{"formula": "(11-20) Pb4SnSe4Te surface", "sg": "R3m", "case": "8.7 Å film", "xc": "PBEsol", "γ_surf [J m-2]": 0.4}
{"formula": "ordered In0.8Ga0.2P0.4Sb0.6", "sg": "Cm", "case": "H_i^×, 30-atom cell, from the pure elements", "xc": "PBE", "remark": "doubtful", "formation energy [eV]": 1.0}
{"formula": "Ta3AlC2 MAX phase", "case": "N_C, 8.33% N", "xc": "PBEsol", "DOS within ~0.4 eV of EF [states/eV per atom]": 0.216}
{"formula": "MnP-type ZrTe", "sg": "Pnma", "case": "(010) surface, 3.7 Å film", "xc": "LDA", "DOS within ~0.2 eV of EF [states/eV per atom]": 1.101}